Simulation summary

| formula | symmetry | case | theory | remark | result |
|---|---|---|---|---|---|
| nitrogen–hafnium neutral-atom pair in isolation | - | lowest electronic state found, interaction energy divided by the bare nuclear Coulomb repulsion | scalar-relativistic r²SCAN | not checked against measurements; lacks spin-orbit coupling, which matters here | V(r)/[Z₁Z₂e²/(4πε₀r)] at a separation of 0.8 Å 0.0144; V(r)/[Z₁Z₂e²/(4πε₀r)] at a separation of 0.9 Å 0.00913; V(r)/[Z₁Z₂e²/(4πε₀r)] at a separation of 1 Å 0.00558; V(r)/[Z₁Z₂e²/(4πε₀r)] at a separation of 1.1 Å 0.00321; V(r)/[Z₁Z₂e²/(4πε₀r)] at a separation of 1.2 Å 0.00158; V(r)/[Z₁Z₂e²/(4πε₀r)] at a separation of 1.3 Å 0.000449 |
| reaction Ti(CH3CH(CH3)O)3(NH2)* + H* → Ti(CH3CH(CH3)O)2(NH2)* + CH3CH(CH3)OH* on N/Ti-terminated TiN(100) | - | - | optB88-vdW//rev-vdW-DF2 | this method puts whole depositions too far uphill | surface reaction energy ΔE, each adsorbate in its own cell 1.79 eV |
| Si | - | B<sub>Si</sub>-N<sub>Si</sub> complex, charge 0, C3v symmetry, local vibrational mode: the highest of 2, 2-fold degenerate | RPBE at r²SCAN's lattice | - | harmonic vibrational frequency (64-site supercell, single k-point) 702 cm⁻¹ |
| wurtzite Ga0.75Sc0.25N with Gd on 12.5% of the cation sites | - | stress-free, one quasi-random Ga30Sc12Gd6N48 cell | r2SCAN | the same calculation in r2SCAN+rVV10 missed its lab check | ε<sub>∞</sub> perpendicular to c 5.95; extraordinary component of the high-frequency dielectric tensor, E ∥ c 6.12 |
| AlN | - | Gd<sub>Al</sub> center, neutral, defect concentration 1 × 10²⁰ cm⁻³ | r²SCAN + T-matrix and Boltzmann transport | this method missed its lab check | avg. phonon-defect scattering rate (ΔM only, f = 2 THz) 4.4 ns⁻¹; avg. phonon-defect scattering rate (ΔM only, f = 3 THz) 56 ns⁻¹; avg. phonon-defect scattering rate (ΔM only, f = 4 THz) 490 ns⁻¹; avg. phonon-defect scattering rate (ΔM only, f = 6 THz) 100 ns⁻¹; avg. phonon-defect scattering rate (ΔM only, f = 8 THz) 57 ns⁻¹; avg. phonon-defect scattering rate (ΔM only, f = 12 THz) 74 ns⁻¹ |
| gas-phase reaction YCl3(OMe2) → YCl3 + Me2O | - | - | PBE0-D3(BJ) | - | initial-state Y-O bond length for the ligand that is lost 2.291 Å; total Mayer-Wiberg bond order to the leaving ligand 0.37; compliance-based force constant of the bond that breaks 105 N/m; total Bader charge of the departing ligand in the reactant complex 0.06 e; non-ZPE-corrected dissociation energy to fragments in their unrelaxed geometries 147 kJ/mol |
| Si3Ge (P-4m2) with In on 6.25% of the Ge sites (7.5×10²⁰ cm⁻³) | - | ordered alloy, periodic array of neutral dopants, at the undoped r2SCAN lattice, no spin-orbit coupling | TASK on r²SCAN geometries | not checked against measurements | doping-induced shift of the lowest sublevel of the split valence band edge -0.971 eV; Bloch spectral weight of the lowest level of the split VBM 7 %; doping-induced shift of the second-lowest sublevel of the split valence band edge 0.171 eV; Bloch spectral weight of the second level of the split VBM in order of increasing energy 91 % |
| amorphous Si<sub>3</sub>N<sub>4</sub> with surface densities of 4.3 NH<sub>2</sub> and 4.3 NH per nm² | - | reaction [CHO2]* + Ru(tmm)(CO)3 → [CHO2]Ru(tmm)(CO)2* + CO (Ru(tmm)(CO)3 = tricarbonyl(trimethylenemethane)ruthenium) at a full inhibitor layer of HCOOH (bound by HCOOH + NH2* → CHO2* + NH3; 4.3 per nm²), less one molecule per cell,, A = 1.16 nm², P = 10 Pa | transition-state theory on optB88-vdW//r²SCAN+rVV10 | not checked against measurements; its edge-sharing tetrahedra may be unusually reactive; one patch of a glass that a learned potential made; the slab has a lower form; with estimated vibrations | base-10 logarithm of the per-site net rate in s⁻¹ at 150 °C, assuming no competing reactions -10.2; base-10 logarithm of the per-site net rate in s⁻¹ at 250 °C, assuming no competing reactions -8.3; base-10 logarithm of the per-site net rate in s⁻¹ at 350 °C, assuming no competing reactions -7.0 |
| gaseous RhF⁻ | - | quartet, anion of: rhodium monofluoride | ωB97X-D3(BJ) | a ground state's spin is unsure | Rh–F interatomic distance 2.069 Å |
| aluminum–technetium neutral-atom pair in isolation | - | lowest electronic state found, relative to the separated-atom limit | scalar-relativistic ωB97M-V | not checked against measurements | potential energy of interaction with the atoms 0.5 Å apart 1079.9 eV; potential energy of interaction with the atoms 0.6 Å apart 607.3 eV; potential energy of interaction with the atoms 0.7 Å apart 370.8 eV; potential energy of interaction with the atoms 0.8 Å apart 236.8 eV; potential energy of interaction with the atoms 0.9 Å apart 152.7 eV; potential energy of interaction with the atoms 1 Å apart 97.76 eV |
| amorphous InGaZnO<sub>4</sub> with a low mass density of 4.75 g cm⁻³ | - | O atom (neighbours Ga at 1.84 Å (which has 4 O), In at 2.10 Å (4 O), In at 2.15 Å (6 O); 2.65 Å from the defect) at an O vacancy (charge 0; the missing O was bonded to 1 In, 1 Ga and 2 Zn; nearest metals Zn at 2.1 Å, Ga at 2.2 Å, In at 2.3 Å, Zn at 2.4 Å and Zn at 3.0 Å) | r2SCAN | such values missed their lab check; a learned potential made the glass | ¹⁷O quadrupolar coupling constant C_Q 4.92 MHz; asymmetry parameter η of the electric field gradient tensor 0.28 |
| the gas-phase reaction [GaHMe2]2 → 2 GaHMe2 | - | - | ωB97M-V//PBE0-D3(BJ) | not checked against measurements | 298 K dissociation enthalpy 91.5 kJ/mol; ΔG<sub>rxn</sub> at 298 K and 1 bar 37 kJ/mol; ΔG<sub>rxn</sub> at 500 K and 1 bar -1 kJ/mol; ΔG<sub>rxn</sub> at 700 K and 1 bar -39 kJ/mol |
| Ni_3/Gr | - | non-reacted adsorption configuration | r²SCAN+rVV10 | this method missed its lab check | energy of the heaped or upright form less the flat-lying form -0.52 eV |
| HfZrO4 | Pc | vacancy of Hf next to a vacancy of O, polar orthorhombic phase, Hf and Zr in alternate (001) planes, charge -3, spin 1/2, on the O site with 2 Hf and 1 Zr at a mean 2.11 Å, about C1 symmetry, nucleus: O with 2 Hf at 2.10 to 2.32 Å and 2 Zr at 2.14 to 2.25 Å, 2.25 Å from the atom with the most spin | PBEsol on HSE06 geometries | - | ¹⁷O Fermi contact term -13.0 MHz; oxygen-17 anisotropic hyperfine constant b, defined by A∥ = a + 2b -4.23 MHz; ¹⁷O quadrupole coupling constant -1.17 MHz; local spin population from Voronoi analysis 0.072 electrons |
| interstitial O in a stack of amorphous SiO2 between TaN(001) electrodes with 4.0 more O per nm² | - | 2.1 Å from the electrode's outer plane at interface 2, 8.0×10¹³ per cm² | r2SCAN | one site in one model; only its sign was checked against measurements | electron Schottky barrier shift (positive if the effective work function rises) 0.21 eV |
| hexagonal TaN | No. 187 | H bound to the Ta vacancy, H coordinated by 2 Ta and 4 N, vacancy formation energy included, H referenced to H<sub>2</sub> gas and removed Ta to elemental Ta | r²SCAN+rVV10 on rescaled r²SCAN geometries | not checked against measurements | solution energy E<sub>sol</sub> excluding zero-point energy 3.44 eV; dissolution energy with r2SCAN zero-point correction 3.57 eV |
| amorphous HfO<sub>2</sub> on an amorphous InGa<sub>3</sub>Zn<sub>2</sub>O<sub>8</sub> substrate | - | Ga atom (bonded to 5 O at 1.83 to 2.11 Å; 2.2 Å from the defect's centre; 2.5 Å into the amorphous InGa3Zn2O8 from the interface) at an O vacancy (charge +2; 2.5 Å into the amorphous InGa3Zn2O8 from the interface) in a stack | HSE06 | one small model of the interface; includes a wider rearrangement of the stack | Ga IAO charge (ground state) 1.03 e |
| the gas-phase reaction Ta(NtBu)(NEtMe)3 → Ta(NtBu)(NEtMe)2 + NEtMe | - | - | PBE0-D3(BJ) | - | initial-state Ta-N bond length for the ligand that is lost 2.015 Å; total Mayer-Wiberg bond order to the leaving ligand 0.87; compliance-based force constant of the bond that breaks 311 N/m; total Bader charge of the departing ligand in the reactant complex -0.58 e; non-ZPE-corrected dissociation energy to fragments in their unrelaxed geometries 404 kJ/mol |
| clean Ga-adatom GaN(0001)-(2×2) surface | - | reaction SiH4(g) → SiH3* + H* (dissociative adsorption; SiH3 goes to the Ga adatom and H to the Ga rest atom) at an adatom and the nearest rest atom (bare Ga and bare Ga), cell cross-section 1.05 nm² parallel to the surface | r²SCAN+rVV10 | other bonds change too; the product isn't quite the equation's | zero-point energy correction to the reaction energy from the separated reactants to the product 0.01 eV |
| cubic Mo | No. 229 | Mo-site V at the energy barrier top for 1/2[1-11] shear on (110) | r2SCAN | - | Q<sub>Bader</sub>(V), site nearest the fault plane 0.70 e; distance between vanadium and its closest atom, for V on the site nearest the fault plane 2.675 Å; Bader charge of V far from the fault 0.74 e; nearest-neighbor distance of V far from the fault 2.713 Å; relaxation volume far from the fault -2.4 Å3 |
| Si<sub>0.5</sub>Ge<sub>0.5</sub>(100)-(2×1) precovered with 1 ML H (one per dimer atom), after adsorptive uptake of 6.5 O/nm² | - | removal of one surface atom as GeO(g), simulation cell with a 1.23 nm² cross-section parallel to the surface | r²SCAN+rVV10 | not checked against measurements; a rebuilt layer, which a real surface needn't reach; an upper bound; one random arrangement of the alloy | energy of removal at the most favourable site found, using surface ligands where any are needed 4.63 eV |
| hydroxylated m-HfO<sub>2</sub>(-111) surface with terminal OH, bridging OH and H<sub>2</sub>O coverages of 2.3, 2.3 and 2.3 nm⁻² | - | surface O atom (bonded to 3 Hf; 2.2 Å below the surface's top heavy atom; one of 6 alike) | r²SCAN on r²SCAN+rVV10 geometries | - | Bader effective charge of oxygen in the ground state -1.29 e; Bader charge on core-ionised O, counting the hole's positive charge -0.78 e; highest minus lowest initial-state O 1s core-level shift (CLS) among like atoms 0.34 eV |
| wurtzite GaN containing 8.33 at.% scandium relative to total cations | - | (0001)-oriented film at +1% epitaxial strain, biaxial, one Ga<sub>44</sub>Sc<sub>4</sub>N<sub>48</sub> special quasirandom structure, uniform switching through the hexagonal layered (h-BN-type) phase | r2SCAN | not checked against measurements | energy barrier to polarisation reversal, ΔE<sub>b</sub> 460.5 meV per formula unit; E<sub>reversed</sub> − E<sub>initial</sub> (dopants fixed in place) 0.0 meV per formula unit |
| cubic CdTe | No. 216 | Shockley partial with its Burgers vector at 30° to the dislocation line, Burgers vector 1/6⟨112⟩, line along ⟨110⟩, glide plane (111), core structure: shuffle set, without the glide set's core column, dipole array with cores 21 Å apart | HSE06 on r²SCAN geometries | not checked against measurements; the cell has little or no gap, so it may not be converged | average line energy of the Cd- and Te-terminated dislocation cores, sum of core, elastic strain and fault terms 0.453 eV/Å |
| the reaction MoOBr* → MoBr* + O* on Si-terminated Mo3Si(110) | - | - | optB88-vdW//rev-vdW-DF2 | this method puts whole depositions too far uphill | surface reaction energy ΔE, each adsorbate in its own cell 0.31 eV |
| α-cristobalite SiO2(101) with 4.9 single silanols per nm² | - | etch step (*CH2)SiF2(CH3) + HF(g) → *CH3 + SiF3(CH3)(g) (HF breaking the last Si-C back bond), 1.63 nm² cell | transition-state theory on HSE06-D3(BJ)//r²SCAN+rVV10 with a CCSD(T) cluster correction | r2SCAN+rVV10 missed its lab check on barriers | log10(r/s⁻¹) for barrier crossing per vacant site from the gas at 1 Torr and 25 °C -22.9; log10(r/s⁻¹) for barrier crossing per vacant site from the gas at 1 Torr and 250 °C -11.9; log10(r/s⁻¹) for barrier crossing per vacant site from the gas at 1 Torr and 600 °C -6.0; log base 10 of the per-second reaction rate constant of the adsorbed species at 25 °C -22.2; log base 10 of the per-second reaction rate constant of the adsorbed species at 250 °C -7.3; log base 10 of the per-second reaction rate constant of the adsorbed species at 600 °C 0.6 |
| wurtzite Al0.75Sc0.25N with Y on 8.33% of the cation sites | - | (0001) film at -1% biaxial strain, one quasi-random Al32Sc12Y4N48 cell, lowest unconstrained path found for polarization reversal in 48 formula units | PBEsol | not checked against measurements | energy barrier to polarisation reversal, ΔE<sub>b</sub> 63.2 meV per formula unit |
| wurtzite Ga<sub>0.75</sub>Sc<sub>0.25</sub>N containing 8.33 at.% yttrium relative to total cations | - | fully relaxed Ga<sub>32</sub>Sc<sub>12</sub>Y<sub>4</sub>N<sub>48</sub> supercell, one special quasi-random structure | r²SCAN+rVV10 | - | effective coordination number of gallium 4.0; mean bond length of gallium atoms 1.962 Å; effective coordination number of yttrium 4.0; mean bond length of yttrium atoms 2.212 Å; effective coordination number of scandium 4.0; mean bond length of scandium atoms 2.086 Å |
| solid Sn(C12H28NP2Te2)2 (C12H28NP2Te2 has SMILES CC(C)P(=[Te])(N=P([Te-])(C(C)C)C(C)C)C(C)C) | - | C2/c molecular crystal with 4 formula units in the primitive unit cell | r²SCAN-D4//rev-vdW-DF2 | the same calculation in rev-vdW-DF2 missed its lab check on differences between like compounds | magnitude of the static lattice energy (vibrations neglected) 192.4 kJ/mol; Δ<sub>sub</sub>H at 298 K (approximated by static Δ<sub>sub</sub>E − 2RT) 187.4 kJ/mol; change in D4 dispersion energy on sublimation (static, gas minus crystal) 141.4 kJ/mol |
| polar orthorhombic Hf<sub>0.5</sub>Zr<sub>0.5</sub>O<sub>2</sub> (space group 29) with cation-site Sc at 6.25% and compensating O vacancies on 1.56% of the O sublattice | - | (001)-oriented film, ε = +3% (biaxial), one Hf<sub>15</sub>Zr<sub>15</sub>Sc<sub>2</sub>O<sub>63</sub> special quasirandom structure, monodomain, x1 along the long cell axis, x3 along P referenced to fluorite | PBEsol | not checked against measurements | d<sub>33</sub>,eff of a clamped film along the film normal -7.06 pm/V |
| gas-phase reaction AlCl2(NEtMe) → AlHCl2 + MeN=CHMe | - | - | CCSD(T)//PBE0-D3(BJ) | not checked against measurements | reaction enthalpy at 298 K 163.7 kJ/mol |
| a proton bound to O at the 180° domain wall on (010) in polar orthorhombic (Pca21) HfO2 | - | with the tetragonal pattern reversed and the polar layers in register, which is locally Pbca, charge +1, defect at (0.25, 0.75, 0.25) of the non-polar parent's cell, 3-fold O site, one defect per 53 Å² of wall, wall moving with oxygen crossing the cation plane | r²SCAN on r²SCAN+rVV10 geometries | not checked against measurements; uncorrected for its images' field, which can attract the wall | easier-direction activation barrier for a domain-wall step across the defect 0.821 eV; barrier to the wall stepping through the defect in the less favourable direction 0.867 eV; overall energy barrier for the domain wall to pass the defect, easier direction 0.964 eV; overall activation energy for the domain wall to cross the defect, harder direction 0.981 eV |